B3LYP-D4/C-PCM predicts that the third transition state in the aqueous cleavage of the Nb-N bond of NbO(OH)2-NHNbO(OH)2 (a cluster model of the oxidised surface of a nitride of Nb) by H2O2 (keeping its O-O bond) (3 further explicit waters, etchant at 1 mol/L, a path on which the metal first binds the new group; at this point: Nb-N breaks and H transfer) has a Nb–N distance to the leaving group of 2.588 angstrom and a magnitude of the imaginary frequency ν‡ of 552 1/cm.
ωB97X-D3(BJ) predicts that the product complex of the gas-phase ligand exchange Nb(N(CH3)2)5 + Si2H6 → NbH(N(CH3)2)4 + CH3N(CH3)SiH2SiH3 (singlet) has a distance between the Nb and N atoms whose bond is broken in the reaction of 2.57 angstrom, a MBO of the Nb–N bond that breaks in the reaction of 0.22, a distance between the Si and H atoms whose bond is broken in the reaction of 2.62 angstrom, a MBO of the Si–H bond that breaks in the reaction of 0.00, a niobium–hydrogen distance for the bond that the reaction forms of 1.78 angstrom and a Mayer bond index of the Nb-H bond that the reaction creates of 0.81.